Calculated properties

Formula; Space group; System; Theory; Remark; Result
aqueous oxidation of the Si-B bond of Si(OH)3-BH3⁻ (a cluster model of boron-doped silicon) by H2O2; -; one-step oxidation pathway at c_etchant = 1 M, model with 3 additional explicit H₂O; ωB97M-V/SMD//B3LYP-D4; "this method missed its lab check; probably too high, as this functional overestimates saddles with a long O-O bond"; electronic energy of the transition state relative to the separated reactants (Si-O forms, B-O forms, Si-B breaks, O-O breaks and H transfer) 82.8 kJ/mol
a-In–Ga–Zn–O with cation ratio In:Ga:Zn = 1:1:4; -; O atom (bonded to 4 Zn at 1.96 to 2.05 Å), sample 3, generated by quenching, no defect introduced; r2SCAN with semicore states; "such values missed their lab check; a learned potential made the glass"; ¹⁷O NMR quadrupolar coupling parameter C_Q 4.07 MHz
H2 adsorbed on Ru(0001); -; -; detailed balance with unit sticking on optB88-vdW//rev-vdW-DF2; the same calculation in rev-vdW-DF2 missed its lab check on binding energies; "log10(k_des/s⁻¹) at 200 °C 9.9; log10(k_des/s⁻¹) at 300 °C 10.6; log10(k_des/s⁻¹) at 400 °C 11.1"
α-Al₂O₃; -; K_Al center, charge state -2, off-center K, phonon-carrier scattering neglected, directionally averaged; r2SCAN + T-matrix and Boltzmann transport; "this method missed its lab check on dopants that give free carriers; the defect's scattering is probably a little low"; "defect concentration giving Δκ_L/κ_L,0 = −10% at 300 K 2.6e+19 cm^-3; defect concentration giving Δκ_L/κ_L,0 = −50% at 300 K 4.6e+20 cm^-3"
amorphous MoO₃ with 4.1 × 10¹⁴ OH/cm² (model of Mo native oxide); -; "reaction Hf(NMe2)4 → Hf(NMe2)3* + NMe2* (Hf(NMe2)4 = tetrakis(dimethylamido)hafnium) at a full inhibitor layer of acetic acid (bound by AcOH + OH* → C2H3O2* + H2O; 4.1 per nm²), less one molecule per cell,, 1.46 nm² supercell, gas pressure 10 Pa"; transition-state theory on optB88-vdW//r2SCAN+rVV10; "not checked against measurements; from a constrained structure, not a true saddle; its electronic state is in doubt; one patch of a glass that a learned potential made; the reference layer relaxed to a lower form; with estimated vibrations"; decadic logarithm of the rate coefficient in s⁻¹ for reaction out of the adsorbed state at 250 °C 8.1
amorphous Si₄₄N₆₂H₂₆ (a model of SiN:H at 20 at.% H concentration); -; reaction Si-H + H2 → Si-H + H2 of one molecule with one Si-H bond, cleavage of one typical 1.47 Å bond between the attacked Si (bonded to 1 H, 3 N) and H (bonded to 1 Si); PBE0-D3(BJ) on r2SCAN+rVV10 geometries; "the same calculation in r2SCAN+rVV10 missed its lab check on reaction energies; the glass is a bond-switching model; an exchange, so it measures only a rearrangement of the glass"; E_products − E_reactants (free molecule and empty glass as reactants, byproduct removed to the gas phase) 0.00 eV
substitutional N at the O site in a-InGaZnO with In:Ga:Zn = 3:2:1; -; at an O site with original In–O bond lengths of 2.08, 2.13 and 2.27 Å; DFT (r2SCAN); "a learned potential made the glass; not checked against measurements, and a related check on crystals missed; a single hole may be bound too weakly; one site in one model"; correlation energy U -0.14 eV
underdense amorphous InGaZnO₄ of density 5.24 g/cm³; -; "O atom (bonded to 2 In and 2 Zn; 2.68 Å from the defect) at an O vacancy holding one H (charge -1; as H on metal; the missing O was bonded to 1 In, 1 Ga and 1 Zn; nearest metals Ga at 1.8 Å, Zn at 2.1 Å, In at 2.3 Å, Zn at 2.9 Å and Zn at 3.2 Å)"; LAK on r2SCAN geometries; "such values missed their lab check; a learned potential made the glass; it may ionize in a larger cell; metals trap two of the electrons, and in HSE06 such forms are almost never as stable as charge +1"; ¹⁷O NMR quadrupolar coupling parameter C_Q 2.17 MHz
gaseous Fe(CO)4(SMe2); -; name: tetracarbonyl(dimethyl sulfide)iron; ωB97X-D3(BJ); -; "q_Hirshfeld(Fe) -0.11 e; algebraically smallest Hirshfeld charge of an individual carbon monoxide ligand -0.08 e; highest sum of the C and O Hirshfeld charges within one carbonyl ligand 0.01 e; Hirshfeld charge on the dimethyl sulfide ligand 0.31 e"
ion-pair production in the gas phase (e + SeH(CF₃) → Se(CF₃)⁺ + H⁻ + e); -; -; r2SCAN-D4//ωB97X-D3(BJ); not checked against measurements; 0 K thermochemical threshold energy 12.46 eV
w-GaN:Sc with Sc at 25% of cation sites; -; (0001) film, +1% biaxial strain, one Ga₃₆Sc₁₂N₄₈ SQS; DFT (LDA); not checked against measurements; "a-axis lattice parameter 3.271 Å; unit-cell edge c 5.099 Å"
polar orthorhombic (Pca21) HfO2 with uncompensated vacancies on 4.69% of the O sites; -; stress-free, Hf32O61 cell; r2SCAN+rVV10; not checked against measurements; "mean static dielectric constant at fixed strain 21.4; average high-frequency dielectric constant ε_∞ 5.33; κ along the long axis a (static, fixed strain) 19.5; ε_b at fixed strain (static) 23.1; ε_cc(0) at fixed strain, c being the polar axis 21.6"
densified SiO₂ glass; -; reaction Si-O + H2O → Si-OH + H-O of one molecule with one Si-O bond, attack on Si bonded to 4 O, cleaving one typical 1.61 Å bond to O that bridges 2 Si at 143°; rev-vdW-DF2 on r2SCAN+rVV10 geometries; "not checked against measurements; the glass is a bond-switching model; other bonds change too"; ΔE(free molecule + empty glass → pre-reaction complex) 0.48 eV
cyclo[CH₂CH₂CH₂CH₂CHCH]* + * → cyclo[CH₂CH₂CH₂CHCHCH]* + H* over Co(0001); -; -; RPBE//rev-vdW-DF2; not checked against measurements; energy of reaction with all species adsorbed separately -0.17 eV
unsupported (110) nanosheet comprising 8 cationic layers of orthorhombic Pca21-Hf₀.₅Zr₀.₅O₂; -; polar axis c, Hf and Zr in alternate planes, with 1 × (3 O replaced by 2 N) on each face per 37 Å² cell; r2SCAN+rVV10; not checked against measurements; "avg. O bond length (O CN = 3, lower-E_vac side) 2.14 Å; avg. O Bader charge (bound to 3 cations, lower-E_vac face) -1.34 e"
the gas-phase dissociative ionization e⁻ + SnBr2I → SnBr2 + I⁺ + 2 e⁻; -; -; ωB97M-V//ωB97X-D3(BJ); not checked against measurements; 0 K thermochemical threshold energy 11.12 eV
Si-I; -; Zrᵢ center, charge +1, spin 3/2, about Td symmetry, nucleus: Si with 4 Si at 2.35 to 2.36 Å, 5.96 Å from the atom with the most spin, mean of 12 alike; DD-PBE0 on HSE06 geometries; the isotropic part lacks core polarization; "²⁹Si isotropic hyperfine coupling constant -3.92 MHz; ²⁹Si dipolar hyperfine coupling T (A∥ = a_iso + 2T) -0.28 MHz"
monoclinic ZrO2; P21/c; interstitial C, charge +2, C1 symmetry, local vibrational mode: the 2nd highest of 3, an asymmetric O-C-O stretch; DFT (r2SCAN); -; "mode kinetic energy fraction on the defect C 0.68; fraction of the mode's kinetic energy on one O atom 1.32 Å from the defect C atom 0.23; fraction of the mode's kinetic energy on one O atom 1.31 Å from the defect C atom 0.08"
H at an interstitial site in amorphous In-Ga-Zn oxide (In:Ga:Zn = 1:2:1 at. ratio); -; E_F at CBM, ½H₂ as reference state, 171-atom structure no. 3; hybrid DFT (HSE06); "a learned potential made the glass; not checked against measurements"; "lowest defect formation energy over all sites, charge state +1 -0.80 eV; E_form at the most stable site (q = -1, hydride only for q = -1) 0.69 eV"
rock salt GaN with Zn on 16.7% of the cation sites and Nb on 8.33% of the cation sites; -; stress-free, one quasi-random Ga36Zn8Nb4N48 cell; DFT-PBEsol; not checked against measurements; a-axis lattice parameter 4.268 Å
second TS of Si-N bond scission by HF in aqueous solution (Si(NH₂)₃-NHSiF₃ cluster model of silicon nitride); -; "3 further explicit waters, etchant at 1 mol/L, associative path; at this point: 2 H transfers"; B3LYP-D4/C-PCM; -; "Si–N_LG distance (LG: leaving group) 1.745 Å; modulus of the imaginary frequency ω_i 827 1/cm"
La,Si-codoped t-ZrO₂ (P42/nmc) with 6.25% La and 3.12% Si on the cation sublattice and 1.56% of O sites vacant for charge compensation; -; fully relaxed Zr₂₉La₂SiO₆₃ supercell, one special quasi-random structure; r2SCAN+rVV10; -; "effective coordination number of O 3.2; average length of bonds to O 2.129 Å"
polar orthorhombic Hf₀.₅Zr₀.₅O₂ containing Si on 3.12% of cation sites and uncompensated V_O on 3.12% of O sites; -; fully relaxed Zr₁₆Hf₁₅SiO₆₂ supercell, one special quasi-random structure; r2SCAN+rVV10; not checked against measurements; theoretical band-gap energy (counting any defect levels) 1.6 eV
bare W(110) surface; -; ordered monolayer of the phosphonic acid C2H7O3P (R-PO(OH)2 → RPO3H* + ½ H2, R = ethyl), 4.72 molecules/nm², 1 per cell; rev-vdW-DF2; "this kind of calculation missed its lab check; such changes were mostly too negative"; work function shift relative to the uncoated surface -3.14 eV
YAG (Y₃Al₅O₁₂); Ia3̄d, cubic; P_Y center, chemical potentials referenced to the elemental phases; rev-vdW-DF2 with HSE06 band edges; not checked against measurements; "formation energy ΔE_f with the Fermi level at the center of the bandgap 8.15 eV; most stable charge state with the Fermi level at midgap 0.00 e"
SiHI₃* → SiHI₂* + I* on Co/Si-terminated CoSi(100); -; -; RPBE//rev-vdW-DF2; "not checked against measurements; an adsorbate has partly split"; energy of reaction with all species adsorbed separately -0.60 eV
the gas-phase dissociative electron attachment e⁻ + tBuOH → tBu⁻ + OH; -; parent molecule: tert-butanol; PBE0-D3(BJ)//ωB97X-D3(BJ); not checked against measurements; 0 K thermochemical threshold energy 4.07 eV
amorphous Si₃N₄, surface groups: 4.3 NH₂/nm² + 4.3 NH/nm²; -; "reaction Mo(CO)6 → Mo(CO)5* + CO at a full inhibitor layer of acetylacetone (enol) (bound by Hacac + NH2* → C5H7O2* + NH3; 3.4 per nm²), less one molecule per cell,, 1.16 nm² supercell, gas pressure 10 Pa"; transition-state theory on ωB97M-V//r2SCAN+rVV10; "not checked against measurements; from a constrained structure, not a true saddle; its edge-sharing tetrahedra may be unusually reactive; one patch of a glass that a learned potential made; the slab has a lower form; with estimated vibrations"; "log10 of the site-normalised net rate (s⁻¹) at 150 °C, parallel reactions not considered -15.1; log10 of the site-normalised net rate (s⁻¹) at 250 °C, parallel reactions not considered -12.2; log10 of the site-normalised net rate (s⁻¹) at 350 °C, parallel reactions not considered -10.3"
gas-phase dissociative ionization e⁻ + CuCp(thf) → Cu(thf) + Cp⁺ + 2 e⁻; -; thf: tetrahydrofuran; PBE0-D3(BJ)//ωB97X-D3(BJ); not checked against measurements; 0 K thermochemical threshold energy 11.20 eV
thermal ALD of CuAl2 on Al-terminated θ-CuAl2(001) from [CuCl]3, then AlH3(N(CH3)3); -; doses: 10 Pa for 2 s then 100 Pa for 10 s, with 5 s purges; a mean-field microkinetic model on r2SCAN+rVV10//rev-vdW-DF2 (worse than guessing on published processes); "this model missed its lab check; growth from the precursor alone may be false; some by-products' volatility is assumed; saturation is unsure, as dense layers rebuild the surface; unlimited, CVD-like growth from an endless supply of gas, off the film's composition; the amount may depend on the film's assumed reach"; "net Al growth per cycle at 400 °C 160000 atoms/nm²; net Cu growth per cycle at 400 °C 77 atoms/nm²"
hydroxylated monoclinic HfO₂(1̄11) surface with terminal and bridging OH densities of 2.3 and 2.3 nm⁻², respectively; -; reaction Mo(CO)6 → Mo(CO)5* + CO (neutral ligand's displacement), 1.31 nm² simulation cell; r2SCAN+rVV10; "not checked against measurements; a more strongly bound state lies off this path"; precursor-state adsorption energy before reaction (negative = bound) -0.94 eV
the gas-phase dissociation GaH2(NHMe) → GaH2 + NHMe; -; -; ωB97M-V//ωB97X-D3(BJ); not checked against measurements; bond strength (BDE, 0 K) 3.65 eV